Computed values

Within r²SCAN+rVV10, the (111) surface of non-polar orthorhombic (Pbcn) ZrO2 (with water at a chemical potential of -1.5 eV from a free molecule's energy at 0 K, lowest termination found) (remark: not checked against measurements; the Pbcn crystal isn't quite a minimum) is found to have a water coverage of 4.1 H2O per nm². A hydroxyl's O at interstitial H (charge +1) in a-In–Ga–Zn–O with cation ratio In:Ga:Zn = 5:1:3 was studied in r²SCAN ΔSCF (remark: a learned potential made the glass; some sites aren't minima in HSE06; some sites include a lasting rearrangement of the glass), where its intersite spread in the chemical shift of the O 1s photoelectron binding energy (1σ, 16 sites) equals 0.41 eV. Within r²SCAN + harmonic transition-state theory, O vacancy in the vicinity of the a-SiO2/a-HfO2 interface (0.3 Å into the amorphous HfO2 from interface 1, total charge +2, reaction: H in the O vacancy + H on a nearby anion → the vacancy + H2) (remark: one path at one site in one model; may include a change elsewhere in the stack; only H's modes are counted; no tunnelling; not checked against measurements) is found to have a forward kinetic isotope effect, kH/kD, at 125 °C of 2.6, a forward kinetic isotope effect, kH/kD, at 400 °C of 1.9, a factor by which the reverse reaction is faster with hydrogen than with deuterium at 125 °C of 1.4 and a factor by which the reverse reaction is faster with hydrogen than with deuterium at 400 °C of 1.6. N on O's site in amorphous Ga-Zn oxide (Ga:Zn = 2:1) (at an O site originally bonded to Ga at 1.87 Å, Ga at 1.90 Å, Ga at 1.94 Å) was studied in HSE06 hybrid DFT (remark: a learned potential made the glass; not checked against measurements, and a related check on crystals missed; a single hole may be bound too weakly; one site in one model), where its effective Hubbard correlation energy U of the defect equals 0.49 eV. Within HSE06 hybrid DFT, an O atom (bonded to 2 Si at 1.62 to 1.63 Å with an angle of 149°; 3.3 Å from the defect's centre; 0.6 Å into the amorphous SiO2 from the interface) at a Si dangling bond (backed by three Si, a centre of the Pb family) (charge 0; spin moment 1 μB; 1.1 Å into the Si from the interface) in a stack of SiO2/Si(001) stack (structure 2) (remark: one small model of the interface) is found to have a ground-state intrinsic atomic orbital charge q_IAO of O of -0.90 e. Within r²SCAN ΔSCF on HSE06 geometries, a Si atom (bonded to 4 O at 1.59 to 1.65 Å; 3.4 Å from the defect's centre; 2.3 Å into the amorphous SiO2 from the interface at the C face (000-1) of 4H-SiC) at interstitial O (charge +1; spin moment 1 μB; 0.8 Å into the 4H-SiC from the interface at the C face (000-1) of 4H-SiC) in a stack of nitrided SiO2 layer on the basal faces of 4H-SiC (remark: atoms' shifts narrowly missed their lab check; one small model of the interface; the mean of any spin-split line; a lower structure may be missing; the frozen core made Si's shifts 12% too large in test molecules) is found to have a Si 2p binding energy shift with respect to the same atom without the defect of 0.88 eV. Within r²SCAN+rVV10, a shorted capacitor of tetragonal (P4mm) PbTiO3 (001) between TiN(001) electrodes (17 cation planes thick, ending in TiO2, rock-salt TiN strained to fit the film, abrupt single-domain model, planes counted from the interface that the polarization points away from) (remark: not checked against measurements; the electrode is strained by up to 8.1%) is found to have an out-of-plane polar cation–anion displacement δz in cation plane 1 of 0.35 Å, an out-of-plane polar cation–anion displacement δz in cation plane 2 of 0.43 Å, an out-of-plane polar cation–anion displacement δz in cation plane 3 of 0.33 Å, an out-of-plane polar cation–anion displacement δz in cation plane 4 of 0.44 Å, an out-of-plane polar cation–anion displacement δz in cation plane 5 of 0.32 Å and an out-of-plane polar cation–anion displacement δz in cation plane 6 of 0.43 Å. the gas-phase dissociation CoCp(C2H4) → CoCp + C2H4 was studied in PBE0-D3(BJ)//ωB97X-D3(BJ) (remark: not checked against measurements), where its bond dissociation energy at 0 K equals 1.89 eV. Within ωB97X-D3(BJ), gaseous Rh(PH3)⁻ (triplet, anion of: (phosphine)rhodium) (remark: a ground state's spin is unsure; more diffuse functions might bind the anion more) is found to have a Rh partial atomic charge (Hirshfeld) of -0.78 e, a Hirshfeld fragment charge q(phosphine) of -0.22 e, a Hirshfeld spin density on Rh of 1.95 and a Hirshfeld fragment spin of the phosphane ligand of 0.05. An O atom (bonded to 1 Ga and 2 Zn; 3.01 Å from the defect) at an O vacancy holding one H (charge -1; as H on metal; the missing O was bonded to 2 In and 2 Ga; nearest metals Ga at 2.1 Å, In at 2.4 Å, Ga at 2.4 Å, In at 2.8 Å and In at 3.2 Å) in a-InGaZnO4 (cooling rate 270 K/ps) was studied in HSE06 on r²SCAN geometries (remark: such values missed their lab check; a learned potential made the glass; it may ionize in a larger cell; metals trap two of the electrons, and in HSE06 such forms are almost never as stable as charge +1; includes a lasting rearrangement of the glass), where its ¹⁷O quadrupolar coupling constant C_Q equals 4.84 MHz. SiBr2Cl_ads → SiBr2_ads + Cl_ads on silicon-terminated Mo3Si(110) was studied in RPBE//rev-vdW-DF2, where its reaction barrier measured from the adsorbed reactant equals 0.44 eV. Within r2SCAN meta-GGA, an O atom (neighbours Ga at 1.82 Å (which has 4 O), In at 2.09 Å (6 O), In at 2.18 Å (5 O); 2.33 Å from the defect) at interstitial H (charge -1; as H on metal; nearest metals Zn at 1.6 Å, In at 1.9 Å, Ga at 2.8 Å, In at 2.9 Å and In at 2.9 Å) in a-In–Ga–Zn–O with cation ratio In:Ga:Zn = 1:2:1 (remark: not checked against measurements; a learned potential made the glass; usually not the lowest form at this charge; without the cell's charged background, about 0.2 eV higher per unit of positive charge; with the core hole its sign may differ) is found to have an O 1s binding energy shift in the initial-state approximation, relative to the O mean in the pristine film of -0.53 eV and a defect-induced initial-state shift in the O 1s binding energy of the same atom of -0.77 eV. Within scalar-relativistic r²SCAN, an isolated pair of neutral Li and Cs atoms (lowest electronic state found, the interaction energy over the bare nuclei's repulsion) (remark: not checked against measurements) is found to have an interatomic screening function at 0.35 Å separation of 0.142, an interatomic screening function at 0.4 Å separation of 0.118, an interatomic screening function at 0.45 Å separation of 0.0996, an interatomic screening function at 0.5 Å separation of 0.0848, an interatomic screening function at 0.6 Å separation of 0.0618 and an interatomic screening function at 0.7 Å separation of 0.0452. The reaction Hf* + 4 F* + 3 Hhfac(g) → Hf vacancy + HfF(hfac)3(g) + 3 HF(g) at a top Hf atom (originally bonded to 6 F) on amorphous HfOF2 (1.39 nm² cell) was studied in HSE06-D3(BJ)//r²SCAN+rVV10 (remark: r2SCAN+rVV10 missed its lab check on which materials etch; one site of one small amorphous model), where its energy of the overall reaction per atom removed equals 2.09 eV. the reaction GaH(NH2)(g) → GaH(g) + NH2(g) was studied in PBE0-D3(BJ)//ωB97X-D3(BJ) (remark: not checked against measurements), where its bond dissociation energy at 0 K equals 2.19 eV. An In atom (neighbours O at 2.04, 2.07, 2.07 and 2.13 Å; nearest metal Ga at 3.23 Å; 4.82 Å from the defect) at an O vacancy holding two H (charge +1; as two H on metals; the missing O was bonded to 1 In and 2 Ga; nearest metals Ga at 1.8 Å, In at 2.4 Å, In at 3.1 Å, Ga at 3.3 Å and Ga at 3.4 Å) in amorphous In-Ga oxide (In:Ga = 1:2) was studied in r2SCAN meta-GGA (remark: a learned potential made the glass; this method's Ga and In couplings were 30 to 70% too small in two measured radicals; the isotropic part lacks core polarization; this form is never the stable one in HSE06), where its Fermi contact term for ¹¹⁵In equals 33.5 MHz, its principal value of A(¹¹⁵In) with the smallest magnitude equals 31.8 MHz, its A_mid(¹¹⁵In) (hyperfine principal value of intermediate magnitude) equals 32.1 MHz and its largest-magnitude eigenvalue of the In-115 hyperfine matrix equals 36.6 MHz. Within RPBE + dilute-defect thermodynamics, an Al-on-Ni antisite defect in Al3Ni2 (P-3m1) (remark: not checked against measurements) is found to have an Arrhenius formation energy at 300 °C at exact stoichiometry of 0.51 eV, an apparent defect formation energy at 300 °C, 0.2 at.% excess Al of 0.00 eV and an apparent defect formation energy at 300 °C, 0.2 at.% excess Ni of 1.38 eV. The reaction GaCl* + F* + HCl(g) → GaCl2* + HF(g) at a top Ga atom (originally bonded to 3 N and 3 F) on GaN(0001), with three F for every four top Ga atoms (1.40 nm^2 surface supercell) was studied in rev-vdW-DF2//r²SCAN+rVV10 (remark: not checked against measurements; the polar slab has an unscreened field), where its reaction energy of the ligand's uptake equals -0.38 eV. gaseous Rh(EtCp)(cod)⁻ (doublet, anion of: (1,5-cyclooctadiene)(ethylcyclopentadienyl)rhodium) was studied in ωB97X-D3(BJ) (remark: the ion is at best metastable), where its Rh partial atomic charge (Hirshfeld) equals 0.33 e, its q_Hirshfeld(EtCp) equals -0.62 e, its Hirshfeld charge on the 1,5-cyclooctadiene ligand equals -0.71 e, its Hirshfeld spin density on Rh equals 0.71, its Hirshfeld spin population on the ethylcyclopentadienyl ligand equals 0.17 and its Hirshfeld spin population on the 1,5-cyclooctadiene ligand equals 0.12. phenol adsorbed on bare Cu(111) (coverage 1.14 per nm², intact) was studied in rev-vdW-DF2 (remark: the same calculation in r2SCAN+rVV10 missed its lab check), where its adsorption energy, negative when adsorption is favourable equals -0.70 eV. A surface Ru atom (bonded to H, 6 Al and 4 Ru, and to 2 B of the adsorbate; 0.2 Å above the adsorbate-free surface's top heavy atom) beside reacted B2H6 (split into B2H4 (on Ru) and 2 × H (on Ru)) on pristine RuAl(110) (at a coverage of 1.00/nm²) was studied in PBEsol ΔSCF on r²SCAN+rVV10 geometries (remark: its lab check passed, but had no case like this; its calibration, in a metal, may not carry over; other products may be lower), where its Ru 3d5/2 binding energy (referenced to the Fermi level, calibrated to one measured line) equals 279.25 eV. A C interstitial in monoclinic HfO2 (P2_1/c) (overall spin moment 0 μB when the defect charge is +4, 1 μB when it is +3, metastable arrangement when it is +3) was studied in r2SCAN meta-GGA (remark: one charge is never the lowest (negative U); the host also self-traps holes; such values missed their lab check), where its full width at half maximum of the emission band at 0 K for hole capture at charge +3 equals 0.52 eV. Within transition-state theory on r²SCAN+rVV10, the reaction Si-H* + HfCl4 → Si-Cl* + HfHCl3 on α-cristobalite SiO2(101) with 4.9 Si-H per nm² (1.63 nm² cell, gas at 10 Pa) (remark: this method missed its lab check on sticking probabilities) is found to have a log10 of the net rate per site in s⁻¹ at 150 °C, ignoring competing reactions of -9.1, a log10 of the net rate per site in s⁻¹ at 250 °C, ignoring competing reactions of -7.5, a log10 of the net rate per site in s⁻¹ at 350 °C, ignoring competing reactions of -6.3 and a log10 of the net rate per site in s⁻¹ at 450 °C, ignoring competing reactions of -5.5. Within HSE06 on r²SCAN+rVV10 geometries, GaN, layered hexagonal, buckling suppressed by constraint, cation-site dopants Zn (4.17%) and Zr (4.17%) (relaxed lattice parameters and positions (zero stress), one Ga44Zn2Zr2N48 SQS, no configurational averaging) (remark: this method missed its lab check) is found to have a calculated electronic band gap (counting any defect levels) of 2.65 eV. cyclo-[C(CH(CH3)2)CH(O)CHC(CH2)CHCH] on Ru(0001) was studied in rev-vdW-DF2, where its nearest-neighbour C_ads–Ru_surf distance equals 2.14 Å, its nearest-neighbour O_ads–Ru_surf distance equals 1.97 Å, its max. C-C bond length (adsorbate) equals 1.54 Å and its C–O bond length in the adsorbate equals 1.42 Å. the gas-phase dissociation TaOI2⁺ → TaI2⁺ + O was studied in ωB97M-V//ωB97X-D3(BJ) (remark: not checked against measurements), where its fragmentation energy at 0 K equals 7.17 eV. Within transition-state theory with Eckart tunneling on PBE0-D3(BJ)//ωB97X-D3(BJ), the reaction WOCl4(g) + SiHCl3(g) → WO(SiCl3)Cl3(g) + HCl(g) (remark: not checked against measurements) is found to have a decadic logarithm of the reaction rate constant in cm³ per molecule per second at 100 °C in the high-pressure limit of -34.3, a decadic logarithm of the reaction rate constant in cm³ per molecule per second at 200 °C in the high-pressure limit of -30.3, a decadic logarithm of the reaction rate constant in cm³ per molecule per second at 300 °C in the high-pressure limit of -27.6 and a decadic logarithm of the reaction rate constant in cm³ per molecule per second at 400 °C in the high-pressure limit of -25.7. Al(C2H5)3Cl adsorbate on Al3Ta(110), Al-terminated was studied in rev-vdW-DF2 (remark: this method missed its lab check), where its formation energy relative to Al(s), CH4(g), HCl(g) and H2(g) equals 1.66 eV. Within DD-PBE0 on HSE06 geometries, P substituting for Si next to P substituting for Si in beta-Si3N4 (charge +1, spin 1/2, about C1 symmetry, nucleus: P with 4 N at 1.68 to 2.08 Å, part of the defect and with the most spin) (remark: this charge is never the stable one; the isotropic part lacks core polarization) is found to have a ³¹P isotropic hyperfine interaction a_iso of 3192 MHz and an anisotropic part of the ³¹P hyperfine tensor, (A∥ − a_iso)/2 of 151 MHz. C2H4O2S(aq) ⇌ H⁺(aq) + C2H3O2S⁻(aq) (ligand, in any protonation state: thioglycolate) was studied in LC-ωPBE-D3(BJ)/SMD//B3LYP-D4 with no outer waters and a literature proton hydration energy (remark: the same calculation in ωB97M-V/SMD missed its lab check; the method's mean absolute error on like measurements is 3.8 log units), where its ionisation constant pKa at 25 °C equals 7.7. A N interstitial in β-SiC was studied in HSE06 hybrid DFT (remark: a lower state may be missing; this method missed its lab check), where its (+1/+2) level relative to the valence band maximum equals 0.42 eV, its (+1/+2) level's depth below the conduction band minimum equals 1.81 eV, its (0/+1) level relative to the valence band maximum equals 1.12 eV and its (0/+1) level's depth below the conduction band minimum equals 1.10 eV. Within r²SCAN+rVV10, a polar tetragonal (P4mm) BaTiO3(001) slab between the (001) faces of two short-circuited iron electrodes (17 cation planes thick, ending in TiO2, bcc Fe strained to fit the film, abrupt single-domain model, planes counted from the interface that the polarization points away from) (remark: not checked against measurements) is found to have a mean QTAIM charge of the cations in cation plane 7 of 2.29 e, a mean QTAIM charge of the cations in cation plane 8 of 1.56 e, a mean QTAIM charge of the cations in cation plane 9 of 2.29 e, a mean QTAIM charge of the cations in cation plane 10 of 1.56 e, a mean QTAIM charge of the cations in cation plane 11 of 2.29 e and a mean QTAIM charge of the cations in cation plane 12 of 1.56 e.